Calculated properties

DFT (PBEsol) run on V3WAl2C2 (space group P3m1), neutral W-on-Al antisite (next to 6 Al and 6 V), 32-atom cell finished: electronic density of states near the Fermi level (within about 0.4 eV) = 0.569 states/eV per atom
rev-vdW-DF2 run on Nb2SSeTe2 (space group No. 156) (remark: doubtful: the cell's symmetry or starting geometry may have kept it from a lower structure) finished: electronic density of states near the Fermi level (within about 0.4 eV) = 0.726 states/eV per atom
r2SCAN+SOC run on In3Zn4Sr2Ge (space group No. 21), Pb dopant on an In site (4-fold site), substituted fraction x = 1/9 finished: electronic density of states near the Fermi level (within about 0.4 eV) = 0.351 states/eV per atom
LDA (VWN) run on NiFeNbMg (space group No. 216) finished: electronic density of states near the Fermi level (within about 0.4 eV) = 0.859 states/eV per atom
GAM run on GaSc3 (space group No. 221), neutral C interstitial, periodic cell with 32 atoms finished: electronic density of states near the Fermi level (within about 0.4 eV) = 1.179 states/eV per atom
DFT (PBEsol) run on Ir5Ge7 (space group No. 107), neutral Ge-on-Ir antisite (10-fold site), periodic cell with 36 atoms finished: electronic density of states near the Fermi level (within about 0.4 eV) = 0.228 states/eV per atom
DFT (PBEsol) run on G-phase Al12Mn, Au dopant on an Al site, 4.17% Au doping finished: electronic density of states near the Fermi level (within about 0.4 eV) = 0.341 states/eV per atom
BLYP run on Bi2VZr3Hf3 (space group No. 157) (remark: doubtful: the average over energy may be far from the value at the Fermi level itself, and can even change the other way) finished: electronic density of states near the Fermi level (within about 0.4 eV) = 0.855 states/eV per atom
HSE12s run on PtMn (space group P4/mmm) (remark: doubtful: the run may have ended in a false, metastable or unconverged electronic or spin state) finished: electronic density of states near the Fermi level (within about 0.4 eV) = 0.265 states/eV per atom, highest spin magnetic moment among all atomic sites = 4.418 μB [experiment: ordered moment = 4.3 μB (for Mn, atomically ordered)]
r2SCAN meta-GGA run on CuRh3Y2 (space group No. 166), Au dopant on a Cu site, 25% Au doping finished: electronic density of states near the Fermi level (within about 0.4 eV) = 0.701 states/eV per atom
HSE06 hybrid DFT run on ordered Ge0.75Si0.25C (space group No. 6) finished: electronic density of states near the Fermi level (within about 0.4 eV) = 0.167 states/eV per atom
DFT (PBEsol) run on Sc2HfZn6 (space group P6/mmm), neutral Sc-on-Zn antisite, 27-atom cell finished: electronic density of states near the Fermi level (within about 0.4 eV) = 0.635 states/eV per atom